Crystal	Symmetry	Case	Method	Remark	Surface energy [J/m²]
MgS$_2$ (11-20) surface	R-3m	7.9 Å film	PET-OMAD-S (machine-learned potential)	-	0.63
CaAg$_2$Sn (100) surface	Pmmn	12.2 Å film	LDA (VWN)	doubtful: it includes the strain energy of another functional's geometry	0.93
Mo$_3$Al$_2$C (001) surface	P4$_1$32	3.4 Å film	r2SCAN	-	2.59
RbNa$_2$AuO$_2$ (001) surface	Pnnm	10.1 Å film	HSE06	-	0.58
NbGa (001) surface	I4$_1$/amd	4.9 Å film	HSE06	doubtful: it includes the strain energy of another functional's geometry	1.69
ZrInSb$_2$ (010) surface	Amm2	5.9 Å film	r2SCAN	-	1.01
Ra$_2$Sn (111) surface	Fm-3m	14.7 Å film	WC	doubtful: it includes the strain energy of another functional's geometry	0.31
PdNiCu$_2$ (10-10) surface	R-3m	6.7 Å film	r2SCAN	doubtful	1.78
Ru$_2$AuAl$_3$ (110) surface	P4/mmm	4.3 Å film	LDA	doubtful: it includes the strain energy of another functional's geometry	2.19
SrO$_2$ (strontium dioxide)	C2/c	(010) face, 7.6 Å film	PBEsol	-	0.97
NiAu$_2$ (001) surface	C2/m	6.7 Å film	EAM (force field)	-	1.06
Ba$_2$CaAg$_2$S$_4$ (010) surface	C2/m	6.1 Å film	PBEsol	-	0.96
BaMg$_3$La$_2$ (101) surface	P4/mmm	11.4 Å film	BLYP	-	0.65
YCoGe2	Cmcm	(100) surface, 10.2 Å film	PBEsol	-	1.54
Sc2Rh6B	Fm-3m	(111) surface, 18.3 Å film	MACE-MPA-0 (machine-learned potential)	-	2.00
CaRhCoP$_2$ (100) surface	I-4m2	5.8 Å film	r2SCAN	doubtful: it includes the strain energy of another functional's geometry	1.35